compound & space group & system & measured & method & result \\
\hline
BiRhSe$_{2}$S & Pnma & - & - & r2SCAN+rVV10 & density 7.49 g/cm³; cohesive energy 3.87 eV/atom \\
MnAs$_{2}$O$_{6}$ & P-31m & - & - & r2SCAN+U+rVV10 & density 5.35 g/cm³; energy above competing phases -78 meV/atom \\
Be$_{2}$AlB$_{6}$ & Immm & - & - & r2SCAN+rVV10 & density 2.54 g/cm³; cohesive energy 5.16 eV/atom; states at Fermi level 0.019 per eV per atom \\
AgF2 & Pbca & - & density 5.942 g/cm³ (orthorhombic) & DFT-PBE & density 5.25 g/cm³; energy above competing phases 7 meV/atom; cohesive energy 2.76 eV/atom \\
YIrH$_{6}$ & R-3m & - & - & DFT-r2SCAN & density 7.13 g/cm³; energy above competing phases -43 meV/atom; cohesive energy 3.68 eV/atom \\
NaLiGeO3 & C2/m & - & - & DFT-r2SCAN & density 4.43 g/cm³; energy above competing phases 30 meV/atom; cohesive energy 4.52 eV/atom \\
BaHgO$_{2}$ & P-6m2 & - & - & DFT-r2SCAN & density 6.65 g/cm³; energy above competing phases 37 meV/atom; cohesive energy 3.77 eV/atom \\
potassium lead tribromide & Cmcm & - & - & r2SCAN+rVV10 & density 4.76 g/cm³; energy above competing phases 10 meV/atom; cohesive energy 3.13 eV/atom \\
NiMnF$_{6}$ & R-3 & - & - & DFT-PBE & density 3.89 g/cm³; energy above competing phases -62 meV/atom; cohesive energy 4.07 eV/atom \\
Cr$_{2}$NiB$_{2}$ & Immm & treated as non-magnetic & - & DFT-r2SCAN & density 7.06 g/cm³; cohesive energy 5.09 eV/atom; states at Fermi level 0.52 per eV per atom \\
CrSeF & Cm & - & - & DFT-PBE & density 4.70 g/cm³; cohesive energy 3.90 eV/atom \\
Y2BiS3Cl3 & Pmmn & - & - & r2SCAN+D4 & density 3.98 g/cm³; energy above competing phases 49 meV/atom \\